DFT results

| Crystal | Space group | Case | Method | Result | measured |
|---|---|---|---|---|---|
| CaF2-type CoSi2 | - | (110) facet, NSP calculation | r²SCAN | electron work function 5.00 eV | CoSi2 (Fm-3m): work function = 4.4 eV (approximate mid-value of reported values) |
| HfFeSi2 | Immm | - | r²SCAN | density 8.64 g/cm^3; E_compound − E_competing phases 2 meV per atom; E_coh per atom 5.67 eV/atom; N(EF) 0.41 per eV per atom | - |
| CoAgSnGe2 | P2/c | - | r²SCAN | volume 17.6 Å³ per atom | - |
| HfTiFe4 | F-43m | - | r²SCAN | shear modulus 92 GPa; Young's modulus E 230 GPa | - |